Simulation summary

r2SCAN ΔSCF on r2SCAN+rVV10 geometries run on amorphous HfO2 with 6.7 OH per nm², Mo atom (in a molecule with no bond to the surface; bonded to 6 C) of intact adsorbed Mo(CO)6, coverage 0.84 per nm² (remark: not checked against measurements; one small patch, and a learned potential made the glass; less sure for a transition metal in a compound) finished: core-level Mo 3d5/2 binding-energy shift relative to Mo bonded to 6 C in gaseous hexacarbonylmolybdenum = -0.85 eV, initial-state part of the Mo 3d5/2 shift (relative to Mo bonded to 6 C in gaseous hexacarbonylmolybdenum) = 0.03 eV, final-state (screening) part of the Mo 3d5/2 shift (relative to Mo bonded to 6 C in gaseous hexacarbonylmolybdenum) = -0.88 eV